DFT results

We ran HSE on CoCuAl(1 0 0) surface (space group No. 11) (11.5 Å film) and found that its computed E_g is 0.0 eV.

We ran HSEsol+SOC on the (10-10) surface of Zr2PdAl3 (space group P63/mmc) (13.9 Å film) and found that its computed E_g is 0.0 eV.

When Sb_P^{×} (site 4 of 6) in Ga3Al4P6Sb (space group No. 160) (42-atom cell, from the pure elements) is calculated with r2SCAN+SOC (remark: doubtful: it includes the strain energy of another functional's geometry), the E_form is 0.9 eV.

We ran r²SCAN on Sb_Ga^{×} (site 3 of 5) in ordered Ga0.625Al0.375Sb (space group No. 8) (48-atom cell) (remark: doubtful) and found that its net spin magnetization integrated over the cell is 0.179 μ_B and its highest spin magnetic moment among all atomic sites is 0.020 μ_B.